Simulation summary

Calculations on the (0 0 1) TbNiBN surface (P4/nmm, tetragonal) with PET-MAD (on structures that it relaxed, not DFT) yield an activation energy for dissociative chemisorption of N2(g) (ML potential energies and geometries) of 4.43 eV and an energy barrier for N2(ads) dissociation from a machine learning force field (MLFF), with structures optimised by the same model of 4.65 eV. Calculations on the (1 0 1) ZrMoRu2As2 surface (P21/m, monoclinic) with PET-MAD, on structures that it relaxed and DFT didn't (remark: on (101), nearest to Ru) yield an activation energy for dissociative chemisorption of N2(g) (ML potential energies and geometries) of 0.54 eV, an energy barrier for N2(ads) dissociation from a machine learning force field (MLFF), with structures optimised by the same model of 1.80 eV, a transition-state energy for N2 dissociation (MLIP energies and geometries) of 0.54 eV and an E_ads(dissociated N2, adjacent fragments, MLIP//MLIP) of -2.24 eV.